{"compound": "clean W(110)", "system": "surface W atom (bonded to 10 W, and to O and C of the adsorbate; 0.1 Å above the adsorbate-free surface's top heavy atom; one of 2 alike) beside reacted Mo(CO)6 (split into C5MoO5 (on W) and CO (on W)), surface coverage 0.88 nm⁻²", "method": "RPBE ΔSCF on r²SCAN+rVV10 geometries", "remark": "its lab check passed, but had no case like this; other products may be lower", "W 4f7/2 core-electron binding energy (CEBE) from E_F on a scale anchored to one measured line [eV]": 31.56, "W 4f7/2 binding energy shift relative to the substrate peak [eV]": 0.17}
{"compound": "magnesium monoxide", "space_group": "Fm3̄m, No. 225", "system": "vacancy–fluorine complex (v_O–F_O), charge +1, atom: Mg with 4 O at 2.02 to 2.09 Å and 1 F at 2.25 Å, 2.1 Å from the defect", "method": "HSE06 ΔSCF on r²SCAN geometries", "remark": "such values missed their lab check, which had only other elements; the frozen core may make Mg's shifts 10 to 20% too large", "Mg 2p core-level binding energy shift from the defect-free crystal [eV]": 0.30}
{"compound": "amorphous InGaZnO₄", "system": "O atom (bonded to 2 Ga and 1 Zn at 1.79 to 1.96 Å), non-defective cell, melt-quench realization 1", "method": "LAK on r²SCAN geometries", "remark": "such values missed their lab check; a learned potential made the glass", "¹⁷O C_Q [MHz]": 4.47}
{"compound": "H_i in a-In-Ga-Zn-O (In:Ga:Zn = 5:1:6)", "system": "162-atom supercell, sample 1", "method": "DD-PBE0 + transition-state theory with r²SCAN prefactors", "remark": "a learned potential made the glass; the activation energy is too high, to judge by measurements", "log D (base 10, D in cm²/s) for the +1 charge state at 100 °C": -16.1, "log D (base 10, D in cm²/s) for the +1 charge state at 200 °C": -12.9, "log D (base 10, D in cm²/s) for the +1 charge state at 300 °C": -10.9, "log D (base 10, D in cm²/s) for the +1 charge state at 400 °C": -9.4}
{"compound": "amorphous Al₂O₃ film surface with an areal OH density of 7.2/nm²", "system": "reaction W(CO)6 → W(CO)5* + CO at a full inhibitor layer of aniline (bound by aniline + OH* → C6H6N* + H2O; 4.5 per nm²), lateral cell area 1.11 nm², under 10 Pa of gas", "method": "transition-state theory on rev-vdW-DF2//r²SCAN+rVV10", "remark": "not checked against measurements; from a constrained structure, not a true saddle; one patch of a glass that a learned potential made; the final products' energy is unknown; the slab has a lower form; with estimated vibrations", "common logarithm of the net per-site reaction rate in s⁻¹ at 150 °C, competition from other reactions ignored": -86.1, "common logarithm of the net per-site reaction rate in s⁻¹ at 250 °C, competition from other reactions ignored": -69.7, "common logarithm of the net per-site reaction rate in s⁻¹ at 350 °C, competition from other reactions ignored": -58.6}
{"compound": "O-deficient, Sr-doped monoclinic ZrO₂ (P21/c), 3.12% of cation sites holding Sr and 1.56% of O sites empty for charge neutrality", "system": "epitaxially strained to the (111) plane of the polar phase at +2% biaxial strain, in its own lowest-energy orientation, single Zr₃₁SrO₆₃ SQS", "method": "r²SCAN+rVV10", "crystallographic density [g/cm3]": 5.953, "effective frequency of the polar lattice vibrations [cm^-1]": 334}
{"compound": "amorphous 3:1:2 indium-gallium-zinc oxide", "system": "O atom (of a hydroxyl; neighbours Zn at 1.94 Å (which has 4 O), Zn at 2.11 Å (4 O), In at 2.30 Å (6 O); H at 0.975 Å; 0.98 Å from the defect) at interstitial H (charge +1; as a hydroxyl; nearest metals Zn at 2.3 Å, Zn at 2.5 Å, Zn at 2.5 Å, In at 2.6 Å and In at 2.7 Å)", "method": "r2SCAN", "remark": "such values missed their lab check; a learned potential made the glass", "¹⁷O C_Q [MHz]": -5.32, "electric-field-gradient (EFG) asymmetry η": 0.50}
{"compound": "gas-phase dissociative electron attachment e⁻ + MoCl3(PMe3) → MoCl2(PMe3) + Cl⁻", "method": "PBE0-D3(BJ)//ωB97X-D3(BJ)", "remark": "not checked against measurements; a ground state's spin is unsure", "thermochemical threshold at 0 K [eV]": 0.09}